Simulation summary

Ag₄Bi₂Ca (space group C2/m) / PBEsol / mean distance from the Ag site to its first shell of neighbours 2.973 Å